Formula	Space group	System	Theory	net magnetic moment of the simulation cell (spin only) [μB]	Highest spin magnetic moment among all atomic sites [μB]
Mg7ZnO8	Cm	neutral Mg vacancy (site 6 of 7), 32-atom cell	GGA-PBEsol	2	0.429